DFT results

Calculations on Y5AgS8 [#82] with r2SCAN meta-GGA yield a hole mass (in the ab plane) of 0.95 m_e and a hole mass (along c) of 12 m_e. With r2SCAN+U+rVV10, we obtain for CsTl2Mn3Cl9 [#166] a hole mass (in the ab plane) of 4.6 m_e. With r2SCAN+rVV10, we obtain for Na2ScInBr6 [#146] a hole mass (in the ab plane) of 2.6 m_e and a hole mass (along c) of 5.1 m_e. Calculations on KIr(PO4)2 [#12] with r2SCAN meta-GGA yield a hole mass (along b) of 6.1 m_e, a hole mass (at 7° from the normal to the bc plane) of 6.8 m_e and a hole mass (at 7° from c) of 34 m_e.